DFT results

Task: estimate the r²SCAN result for Ti_Ga at the As-core Lomer edge dislocation in GaAs (F-43m) (Burgers vector 1/2⟨110⟩, line along ⟨110⟩, glide plane (001), core structure: 5/7 ring, one defect per 16.0 Å of line) (remark: this method missed its lab check in Si; may be much too strong, as the cell's other dislocations add to the shear; includes the potential of a charged line, which depends on the cell; the crystal between the cell's cores is strongly sheared).
Answer: segregation energy to the dislocation with E_F at VBM + 0.24 eV, sign chosen so that positive means attraction 0.35 eV and segregation energy to the dislocation with E_F at VBM + 0.37 eV, sign chosen so that positive means attraction 0.61 eV